Calculations on rhombohedral KNa4Br5 in R-3m with DFT-PBEsol yield a bulk modulus of 20 GPa.
With MACE-MPA-0 (machine-learned potential), we obtain for La2NiGa in P4/mmm a bulk modulus of 51 GPa.
Calculations on trigonal Ga6N5As in P31m with PET-OMat-S (machine-learned potential) yield a bulk modulus of 136 GPa.
Calculations on hexagonal HfPtGe in P6_3mc with DFT-PBEsol yield a bulk modulus of 158 GPa.
Calculations on hexagonal MnCo in P-6m2 with DFT-r2SCAN yield a bulk modulus of 303 GPa.
Calculations on trigonal Zn4SSeTe2 in P3m1 with Stillinger-Weber (force field) yield a bulk modulus of 86 GPa.
With PET-OMat-S (machine-learned potential), we obtain for cubic Pb3As4 in P-43m a bulk modulus of 24 GPa.
With PET-OMat-S+D3(BJ) (machine-learned potential), we obtain for stannite-type Cu2HgGeTe4 a bulk modulus of 52 GPa.